DFT results

PBEsol run on hydroxylated α-Al2O3(0001) (15.3 bridging OH/nm²), band of the antisymmetric Mo-F stretch of F bonded to Mo (one mode per cell) at the reacting site after the step O-H* + O-MoF5* → (O)2MoF4* + HF (earlier: MoF6 binds at O-H and loses F as HF), 1.4 nm² supercell (remark: not checked against measurements; the product may have lower forms; less sure, as it couples to atoms that were held; rough, from few k-points) finished: infrared band strength per cell, summed over the two in-plane axes = 50 km/mol
RPBE run on HfAl [Cmcm], N at a vacancy of Al near Al on Hf's site (remark: not checked against measurements) finished: formation energy relative to that of interstitial N next to a vacancy of Hf = -0.39 eV
HSE06 run on cubic Y2O3, nearest-neighbor Hf_{Y}–N_{O} pair, charge -1, spin 1/2, on the Y site with 6 O at a mean 2.28 Å, about C1 symmetry, nucleus: Y with 6 O at 2.25 to 2.38 Å, 3.8 Å from the atom with the most spin (remark: hardly checked against measurements for such a metal; the orbital term is left out, and may be large; the isotropic part lacks core polarization) finished: ⁸⁹Y principal hyperfine coupling constant (smallest in magnitude) = -19.0 MHz, ⁸⁹Y hyperfine A-tensor eigenvalue of second-largest magnitude = -20.0 MHz, ⁸⁹Y principal hyperfine coupling constant (largest in magnitude) = -27.3 MHz
PBEsol on HSE06 geometries run on wurtzite ZnO, Ir_{Zn}, charge +2, spin 1/2, about Cs symmetry, nucleus: Ir with 5 O at 1.92 to 2.07 Å, part of the defect and with the most spin (remark: transition-metal guests' couplings missed their lab check; sensitive to the k-mesh; rough, as it's sensitive to the k-mesh; the orbital term is left out, and may be large; the isotropic part lacks core polarization) finished: anisotropic ¹⁹³Ir hyperfine constant b (A∥ = a + 2b) = -16.5 MHz
r2SCAN run on rutile SnO2 [P42/mnm], Mg_{Sn}, q = -1, 1 unpaired spin (remark: sensitive to a small gap between the defect's levels) finished: Mg–O stretching force constant for the 2 nearest O neighbors = 4.2 eV/Å², k_stretch(Mg–O) for the 3rd–6th nearest O = 3.0 eV/Å²
rev-vdW-DF2//r2SCAN+rVV10 run on clean bixbyite-type In2O3(111), etch step SOCl2(g) → Cl (on 2 In) + SOCl (on 1 In and 1 O), with the surface's In-O parted (SOCl2 breaking its S-Cl bond), 1.78 nm² supercell (remark: not checked against measurements) finished: energy of adsorption before reaction (negative = favourable) = -0.89 eV, energy of the product state with respect to the non-interacting reactants = -2.45 eV
r2SCAN run on amorphous 2:1:2 indium-gallium-zinc oxide, O atom (bonded to 1 In, 1 Ga and 2 Zn; 2.93 Å from the defect) at an O vacancy holding one H (charge -1; as H on metal; the missing O was bonded to 1 Ga and 3 Zn; nearest metals Zn at 1.7 Å, Ga at 2.1 Å, Zn at 2.5 Å, Zn at 2.8 Å and In at 2.8 Å) (remark: such values missed their lab check; a learned potential made the glass; it may ionize in a larger cell; metals trap two of the electrons, and in HSE06 such forms are almost never as stable as charge +1; the sign means little, as η is near 1) finished: C_Q(¹⁷O) = 2.44 MHz, electric field gradient asymmetry parameter = 0.95
r2SCAN run on Ge dangling bond (backed by two Ge and one Si) with added OH near the interface of SiO2 on relaxed Si0.25Ge0.75(001), 0.5 Å from interface 2 on the Si0.25Ge0.75 side (remark: one site in one model; the site was built around H, so may be tight; a lower structure may be missing; not checked against measurements) finished: BE relative to a free OH radical (positive = bound), charge state 0 initial and final = 3.85 eV, binding energy (positive if bound) relative to a free OH radical, Fermi level at the VBM of Si0.25Ge0.75 = 3.65 eV, ΔEb (positive if bound) vs. free •OH, EF = (E_VBM + E_CBM)/2 of Si0.25Ge0.75 = 3.41 eV, binding energy (positive if bound) relative to a free OH radical, Fermi level at the CBM of Si0.25Ge0.75 = 3.17 eV
HSE06 ΔSCF on r2SCAN+rVV10 geometries run on HfO2(001) (monoclinic, clean surface), C atom (in C3H9Si; bonded to 3 H and Si; C-Si 1.88 Å) of reacted SiHMe3 (split into C3H9Si (on Hf and O) and H (on Hf)), surface concentration Γ = 0.95 nm⁻² (remark: not checked against measurements; the surface is metastable, as it has a lower form; other products may be lower) finished: core-level C 1s binding-energy shift (relative to C bonded to 3 H and Si in gaseous SiHMe3) = 0.07 eV
r2SCAN+rVV10 run on bare anatase TiO2(001), etch step *TiF3 + HF(g) → *TiF3-F + H (on 1 OH) (HF splitting its H-F bond; once the site has reacted with 3 HF), 1.28 nm² cell (remark: not checked against measurements; the surface is metastable, as it has a lower form) finished: Ea from the adsorbed state = 0.21 eV, ΔETS (relative to the separated reactants) = -0.52 eV, reverse barrier = 0.31 eV
r2SCAN+rVV10 run on Si(001)-2×1 with adsorbed H on all spectator sites, band of the symmetric Ge-H stretch of GeH2 bonded to two Ge (one mode per cell) at the reacting site after the step Ge2H6(g) → Ge2H5* + H* (at the two atoms of one dimer (bare Si and bare Ge)), 2.4 nm² supercell (remark: not checked against measurements; the product may have lower forms) finished: IR intensity per cell with the field normal to the surface = 16 km/mol
optB88-vdW//rev-vdW-DF2 run on dissociation of adsorbed CH3OH into adsorbed CH3 and adsorbed OH on Ru(10-15) bearing 1.8 acetylacetonate ligands per nm², 1.69 nm² cell, acac: acetylacetonate (remark: the same calculation in rev-vdW-DF2 missed its lab check on clean surfaces' barriers; the barrier may be too high, as the path starts above the reactants' lowest state) finished: intrinsic activation energy of the surface step, from the adsorbed reactant = 1.87 eV, transition-state energy relative to the separately adsorbed products = 2.85 eV, transition-state energy referenced to the vapour-phase reactant = 0.44 eV